HfZrO4 in #7, (Ga_Hf–Al_Hf) defect complex, atomically ordered alloy
functional: HSE06
remark: some electrons of Al_Hf–Ga_Hf(-4) may be the host's own; Al_Hf–Ga_Hf(-4) may not be converged; shallow levels aren't counted
minimum stable charge: -4 e

β-Ga2O3 in #12, (V_Ga–Be_Ga) defect complex
functional: HSE06
remark: Be_Ga–v_Ga(-4) may not be converged; Be_Ga–v_Ga can rearrange into a lower defect; shallow levels aren't counted
minimum stable charge: -4 e

monoclinic ZrO2 in #14, (Si_Zr–C_O) defect complex
functional: HSE06
remark: shallow levels aren't counted
minimum stable charge: -2 e

monoclinic HfO2 in P21/c, Si on Hf's site next to Ti on Hf's site
functional: HSE06
remark: Si_Hf–Ti_Hf(-4) may not be converged; shallow levels aren't counted
minimum stable charge: -4 e

alpha-Al2O3, (Si_Al–Mg_Al) defect complex
functional: HSE06
remark: some electrons of Mg_Al–Si_Al(-4) may be the host's own; shallow levels aren't counted
minimum stable charge: -4 e

4H-SiC, (O_i–P_C) defect complex
functional: HSE06
remark: shallow levels aren't counted
minimum stable charge: -1 e

wurtzite GaN in P63mc, B on Ga's site next to a vacancy of Ga
functional: HSE06
remark: B_Ga–v_Ga can rearrange into a lower defect; shallow levels aren't counted
minimum stable charge: -3 e

w-AlN, (Si_Al–Hf_Al) defect complex
functional: HSE06
remark: the host may rearrange around Hf_Al–Si_Al(-2); shallow levels aren't counted
minimum stable charge: -2 e